DFT results

RPBE run on Zn transport along the (11-24)/[1-100] symmetric tilt grain boundary in hexagonal close-packed Ru (remark: the same calculation in r2SCAN missed its lab check) finished: vacancy-mediated migration barrier of substitutional Zn on Ru sites along [1-100], as an Zn–vacancy pair = 1.58 eV, vacancy-mediated migration barrier of substitutional Zn on Ru sites along [22-4-3], as an Zn–vacancy pair = 1.62 eV, E_m of the Zn interstitial/interstitialcy along [1-100] = 1.97 eV, E_m of the Zn interstitial/interstitialcy along [22-4-3] = 1.67 eV